Formula; Symmetry; Case; Functional; Remark; Average electron effective mass [m0]
K4ZnAsP; R3m; +3% uniaxial strain along [11-20], other dimensions held; r2SCAN; -; 0.28
AgCl₅Na₄; Immm, #71; -0.5% [010] uniaxial strain; PBE; -; 0.45
TiS₃ (titanium trisulfide); P2₁/m, #11; (001) in-plane biaxial strain of -0.75%; GFN1-xTB (tight binding); -; 0.49
NbVMoO8; Cm; -1% uniaxial strain along [001]; r2SCAN; -; 1.15
MoS₆W₂; -; two-dimensional crystal, uniaxial strain of +2.4% parallel to the shortest primitive vector; PBEsol; -; 0.37
AlBiO₃; R3m, #160; -; PBEsol; -; 0.26
La2Ti2O7; Cmc21; +2.4% shear strain between [010] and [100]; PBEsol; -; 1.42
Li₂MgS₄Si; Pmn2₁, #31; -; PBE; doubtful; 0.36
In4Ga4P5As3; Cm; -; PBE+D3; -; 0.03
LaYTa2O8; P2; +0.5% uniaxial strain along [010]; PBE; -; 1.82
ordered Al₀.₅Ga₀.₅BN₂; P-42m, #111; -; LDA; -; 0.53
BrCsI₂Pb perovskite; P4/mmm, #123; -; PBEsol; -; 0.15
Al₂GaP₃; Cc, #9; (010) in-plane biaxial strain of +3.6%; GLLB-SC; doubtful; 0.36
O₆Pt₃Zn; Cmmm, #65; +1.5% [100] uniaxial strain; r2SCAN; -; 0.63
InSc3N4; Pmm2; +3% biaxial strain in the (001) plane; PBE; -; 0.36
MnNbO₆Ta; P4₂nm, #102; -; PBEsol; -; 1.43
calcite-type scandium borate; -; -; RPBE+U; -; 1.49
thortveitite-type indium germanate; C2/m, #12; (010) in-plane biaxial strain of +1.2%; PBE; -; 0.22
SnF2Br2; Cmmm; -1.2% biaxial strain in the (010) plane; LDA; -; 0.39
Li2InGaO4; C2/m; -; r2SCAN; -; 0.38
WMoS2Se2; P3m1; +0.5% biaxial strain in the (0001) plane; PBE+D3(BJ); -; 0.53
CaPbHf2O6; P4/mmm; -; PW91; doubtful; 0.71
Al2B2N3P; Pmm2; at 0.5 GPa; rev-vdW-DF2; -; 0.45
CdZn5S6; P3m1; +1% biaxial strain in the (0001) plane; PBEsol+D3; -; 0.16